Simulation summary

Formula & System & Theory & Remark & WF [eV] \\
\hline
NbMoS$_{4}$ & ultrathin sheet, +2% biaxial strain in its plane & r2SCAN meta-GGA & - & 6.22 \\
CoI2 & sheet & DFT-LDA & doubtful & 4.56 \\
Ge$_{2}$S$_{3}$Te & ultrathin sheet, -0.8% biaxial strain in its plane & r2SCAN meta-GGA & - & 5.28 \\
TaS2 & sheet, -1.2% uniaxial strain in its plane, at right angles to a shortest lattice vector & DFT-LDA & - & 6.20 \\
CuCl$_{2}$ & ultrathin sheet, -2.4% uniaxial strain in its plane, at right angles to a shortest lattice vector & DFT-LDA & doubtful & 6.77 \\
In$_{2}$Sb$_{2}$STe$_{5}$ & ultrathin sheet, on the lattice of Bi2Sb2STe5 & DFT-LDA & - & 5.11 \\
Nb$_{2}$S$_{3}$Te & ultrathin sheet, +1.6% uniaxial strain along a shortest lattice vector, other dimensions held & DFT-LDA & doubtful & 5.94 \\
TaMoS$_{2}$Se$_{2}$ & ultrathin sheet, +4% uniaxial strain along a shortest lattice vector & r2SCAN meta-GGA & doubtful & 6.00 \\
Ti4Se3Te5 & sheet, on the lattice of Zr4Se3Te5 & DFT (PBEsol) & doubtful & 5.00 \\
GeSeTe & ultrathin sheet & r2SCAN+rVV10 & - & 5.34 \\
HfZrTaS6 & sheet, -1.2% biaxial strain in its plane & AM05 & doubtful & 5.34 \\
TaSSe & ultrathin sheet, +3% uniaxial strain along a shortest lattice vector & r2SCAN meta-GGA & doubtful & 5.87 \\